DFT results

Within DFT (r2SCAN), chlorine diffusion along the Σ11 (332)[11̄0] symmetric tilt grain boundary in face-centered cubic copper (remark: this method missed its lab check) is found to have an activation energy for migration of the Cl–vacancy pair on Cu sites along [11̄0] of 0.72 eV, an activation energy for migration of the Cl–vacancy pair on Cu sites along [113̄] of 1.35 eV, a Cl interstitial/interstitialcy migration energy, [11̄0] direction of 0.36 eV and a Cl interstitial/interstitialcy migration energy, [113̄] direction of 1.50 eV.